Crystal	Space group	Method	Result
LiLuTe2	P-3m1, trigonal	r2SCAN	mass density 6.54 g/cm³; energy above the convex hull of competing phases -39 meV per atom; cohesion energy 4.07 eV atom⁻¹
Na2CdO2	Pnc2, orthorhombic	r2SCAN	mass density 4.43 g/cm³; cohesion energy 3.12 eV atom⁻¹
KYP2O6	P63/mmc	r2SCAN	mass density 3.00 g/cm³; cohesion energy 5.67 eV atom⁻¹
Li2MnReO6	R3, rhombohedral	r2SCAN	mass density 5.96 g/cm³; cohesion energy 5.05 eV atom⁻¹